[r2SCAN+D4] hexagonal B2NP in P-6m2, no. 187: formation energy = 0.12 eV/atom
[PBE+D3] orthorhombic GaAl6PAs6 in Imm2, no. 44 (remark: doubtful: it includes the strain energy of another functional's geometry): formation energy = -0.49 eV/atom
[revPBE] θ-Al2Cu in I4/mcm (remark: doubtful: it includes the strain energy of another functional's geometry): formation energy = -0.14 eV/atom [measured: formation enthalpy -40.2 kJ/mol (θ)]
[vdW-DF-cx] tetragonal ordered InAs0.5Sb0.5 in P-4m2, no. 115: formation energy = -0.12 eV/atom
[PBE+D3] Cs2SnZnBr6 in I4/m (remark: doubtful: it includes the strain energy of another functional's geometry): formation energy = -1.51 eV/atom
[PET-OMat-S (machine-learned potential)] tetragonal ZrTiNbN3 in I4mm, no. 107: formation energy = -1.48 eV/atom
[PBE+D2] cubic Nb6AlSb in Pm-3, no. 200 (remark: doubtful: it includes the strain energy of another functional's geometry): formation energy = -0.22 eV/atom
[PBE+U] trigonal Mn2Fe2V2O9 in P-3c1, no. 165: formation energy = -2.09 eV/atom
[PBEsol] orthorhombic CaAgO2 in Cmme, no. 67: formation energy = -1.65 eV/atom
[PBE+D3(BJ)] monoclinic ordered GaTe0.5Se0.5 in Cm, no. 8: formation energy = -0.42 eV/atom
[revPBE+D3] trigonal ZnSnS3 in P3m1, no. 156, initial symmetry: Cm (No. 8) (remark: doubtful: it includes the strain energy of another functional's geometry): formation energy = -0.56 eV/atom
[PBE+U] monoclinic Bi3MnNbO9 in P2_1, no. 4: formation energy = -2.05 eV/atom